First-principles data

With DFT (r2SCAN), we obtain for a beryllium substitutional on gallium in monoclinic gallium sesquioxide (fourfold-coordinated (tetrahedral) Ga site, net charge +1) a Be–O distance (4th nearest O atom) of 1.68 Å and a bond-stretching force constant k between Be and its 4th closest O atom of 4.3 eV/Å².